Computed values

| crystal | symmetry | system | functional | result |
|---|---|---|---|---|
| Ta4WMo5 | P4/mmm | - | DFT (PBEsol) | ΔEf -0.17 eV per atom |
| CaAg2In | - | (10-10) film, about 8 Å thick (on the ordered crystal's own axes), with Zn for the outermost Ag | HSE06 hybrid DFT | computed Eg 0.00 eV |
| Ti4Mo2CoNi | I4/mmm | - | MS-PBEl | volume 14.5 Å^3/atom |
| potassium tantalate | Cmmm | neutral vacant oxygen site (site 3 of 3), 30-atom simulation cell, with respect to the elemental phases | r2SCAN meta-GGA | energy of formation 6.66 eV |